First-principles data

Q: What does optB88-vdW//r2SCAN+rVV10 give for the reaction O-H* + Ru(C6H6)(chd) → O-Ru(chd)(C6H6·H)* (Ru(C6H6)(chd) = (benzene)(1,3-cyclohexadiene)ruthenium) on β-Si3N4(0001) slab carrying 6.0 OH and 6.0 NH surface groups per nm² (lateral cell area: 1.50 nm²) (remark: not checked against measurements; the slab has a lower form)?
A: The energy of the adsorbed products relative to the separated reactants is 0.06 eV.

Q: What does rev-vdW-DF2//r2SCAN+rVV10 give for the reaction O-H* + MoCl5 → O-MoCl4* + HCl on amorphous WO3 with 4.1 OH/nm² (model of the native oxide on W) (lateral cell area: 1.46 nm²) (remark: not checked against measurements; one patch of a glass that a learned potential made)?
A: The overall reaction energy, separated reactants to separated products (annealed surface) is -0.64 eV.

Q: What does rev-vdW-DF2//r2SCAN+rVV10 give for the reaction NiCp2 → C10H9Ni* + H* (by C-H scission, with the H going to the surface's N; NiCp2 = bis(cyclopentadienyl)nickel) on bare TiN(100) slab (lateral cell area: 1.16 nm²) (remark: not checked against measurements)?
A: The energy of the adsorbed products relative to the separated reactants is -1.09 eV.

Task: estimate the ωB97M-V//r2SCAN+rVV10 result for the reaction Mo(CO)6 → Mo(CO)5* + CO on (101) surface of α-cristobalite SiO2 at a coverage of 4.9 NH2 nm⁻² (lateral cell area: 1.63 nm²) (remark: not checked against measurements; the slab has a lower form; the surface is metastable, as it has a lower form).
Answer: energy of the adsorbed products relative to the separated reactants -0.17 eV, overall reaction energy, separated reactants to separated products -0.07 eV and gaseous product desorption energy 0.09 eV

Task: estimate the ωB97M-V//r2SCAN+rVV10 result for the reaction Hf(NMe2)4 → Hf(NMe2)3* + NMe2* (Hf(NMe2)4 = tetrakis(dimethylamido)hafnium) at a full inhibitor layer of (dimethylamino)trimethylsilane (bound by SiMe3(NMe2) + H* → SiC3H9* + C2H7N; 3.1 per nm²), less one molecule per cell, on hydroxylated m-HfO2(-111) (2.3 terminal OH/nm², 2.3 bridging OH/nm²) (lateral cell area: 1.31 nm²) (remark: not checked against measurements; other bonds change too; the reference layer relaxed to a lower form).
Answer: energy of the adsorbed products relative to the separated reactants -0.76 eV

Q: What does optB88-vdW//r2SCAN+rVV10 give for the reaction MoF6 → MoF5* + F* at a full inhibitor layer of ethanol (bound by EtOH → C2H5O* + ½ H2; 6.7 per nm²), less one molecule per cell, on clean (110) surface of tungsten (lateral cell area: 1.48 nm²) (remark: not checked against measurements; the inhibitors move aside, over an unknown barrier; the reference layer relaxed to a lower form)?
A: The energy of the adsorbed products relative to the separated reactants is -1.87 eV.

Task: estimate the optB88-vdW//r2SCAN+rVV10 result for the reaction AlH3(NMe3) → AlH3* + NMe3* (AlH3(NMe3) = trihydrido(trimethylamine)aluminium) at a full inhibitor layer of butanethiol (bound by BuSH → C4H9S* + ½ H2; 6.1 per nm²) on bare Cu(111) (1.48 nm² cell) (remark: not checked against measurements; includes a rearrangement of the surface; other bonds change too; the inhibitors move aside, over an unknown barrier).
Answer: energy of the adsorbed products relative to the separated reactants -0.34 eV

Task: estimate the r2SCAN+rVV10 result for the reaction [C4H9S]* + HfCl4 → Cl* + [C4H9S]HfCl3 at a full inhibitor layer of butanethiol (bound by BuSH + NH2* → C4H9S* + NH3; 3.4 per nm²) on dimerized Si(100)-(2×1) slab bearing one NH2 per dimer along one side of the row and one H per dimer along the other (lateral cell area: 1.18 nm²) (remark: not checked against measurements).
Answer: energy of the adsorbed products relative to the separated reactants -0.09 eV

Q: What does r2SCAN+rVV10 give for the reaction MoO2(acac)* + H2 → (MoO2(acac)·H2)* (with its H-H bond parted) on amorphous MoO3 with 4.1 OH per nm² (a model of molybdenum's native oxide), carrying the product of O-H* + MoO2(acac)2 → O-MoO2(acac)* + Hacac (lateral cell area: 1.46 nm²) (remark: not checked against measurements; one patch of a glass that a learned potential made; the precursor's own reaction is doubtful)?
A: The energy of the adsorbed products relative to the separated reactants is -0.44 eV.

Q: What does r2SCAN+rVV10 give for the reaction CoCp(CO)2 → Co(CO)2* + C5H5* (CoCp(CO)2 = dicarbonyl(cyclopentadienyl)cobalt) on clean (0001) surface of cobalt (lateral cell area: 0.84 nm²) (remark: not checked against measurements; a structure isn't fully relaxed; other bonds change too)?
A: The energy of the adsorbed products relative to the separated reactants is -2.86 eV.

Task: estimate the r2SCAN+rVV10 result for the reaction Hf(NMe2)4 → C8H23HfN4* + H* (by C-H scission; Hf(NMe2)4 = tetrakis(dimethylamido)hafnium) at a full inhibitor layer of butylphosphonic acid (bound by BuPO3H2 → PC4H10O3* + ½ H2; 4.8 per nm²), less one molecule per cell, on clean (111) surface of platinum (lateral cell area: 1.67 nm²) (remark: not checked against measurements; other bonds change too; the reference layer relaxed to a lower form).
Answer: energy of the adsorbed products relative to the separated reactants -3.23 eV

Q: What does rev-vdW-DF2//r2SCAN+rVV10 give for the reaction HfCl4 → HfCl3* + Cl* at a full inhibitor layer of butanethiol (bound by BuSH → C4H9S* + H*; 3.6 per nm²) on bare CoSi2(111), ending in a Si-Co-Si trilayer (1.10 nm² cell) (remark: not checked against measurements)?
A: The energy of the adsorbed products relative to the separated reactants is 0.17 eV.

Task: estimate the rev-vdW-DF2//r2SCAN+rVV10 result for the reaction N-H* + Hf(NMe2)4 → N-Hf(NMe2)3* + HNMe2 (Hf(NMe2)4 = tetrakis(dimethylamido)hafnium) on theta-TaN(0001), NH-terminated, with NH filling all sites of the next N layer (lateral cell area: 0.89 nm²) (remark: not checked against measurements; its electronic state is in doubt).
Answer: overall reaction energy, separated reactants to separated products -0.71 eV and overall reaction energy, separated reactants to separated products (annealed surface) -0.99 eV

Task: estimate the optB88-vdW//r2SCAN+rVV10 result for the reaction Ru(tmm)(CO)3 → RuC6H6O2* + CO* (Ru(tmm)(CO)3 = tricarbonyl(trimethylenemethane)ruthenium) at a full inhibitor layer of aniline (bound by aniline → C6H6N* + ½ H2; 3.9 per nm²), less one molecule per cell, on Mo(110) with a (2×1) overlayer of 0.5 ML O in threefold hollow sites (lateral cell area: 1.82 nm²) (remark: not checked against measurements).
Answer: energy of the adsorbed products relative to the separated reactants 0.19 eV

Q: What does rev-vdW-DF2//r2SCAN+rVV10 give for the reaction O-H* + MoCl5 → O-MoCl4* + HCl at a full inhibitor layer of butanethiol (bound by BuSH + OH* → C4H9S* + H2O; 3.1 per nm²), less one molecule per cell, on amorphous Ta2O5 surface with an OH density of 4.7 nm⁻² (lateral cell area: 1.27 nm²) (remark: not checked against measurements; one patch of a glass that a learned potential made; the slab has a lower form)?
A: The overall reaction energy, separated reactants to separated products is -0.15 eV.

Q: What does optB88-vdW//r2SCAN+rVV10 give for the reaction Ru(acac)3 → C15H20O6Ru* + H* (by C-H scission; Ru(acac)3 = tris(acetylacetonato)ruthenium) at a full inhibitor layer of acetic acid (bound by AcOH → C2H3O2* + ½ H2; 7.6 per nm²) on clean (0001) surface of ruthenium (lateral cell area: 1.57 nm²) (remark: not checked against measurements; a product has no bond to the surface, and might desorb; the inhibitors move aside, over an unknown barrier)?
A: The energy of the adsorbed products relative to the separated reactants is 0.63 eV.